First-principles data

Cs8Sb (space group I4/m), (310) surface
functional: r2SCAN
E$_{surf}$: 0.05 J/m2

monoclinic Cs$_2$Sn$_2$Te$_5$ (space group C2/c, monoclinic), (001) face
functional: r2SCAN+rVV10
E$_{surf}$: 0.22 J/m2

AlTaN2 (space group P63/mmc), (0001) surface
functional: r2SCAN
E$_{surf}$: 3.09 J/m2

monoclinic In$_2$Se$_5$Ti (space group C2/m, monoclinic), (001) face
functional: r2SCAN
E$_{surf}$: 0.11 J/m2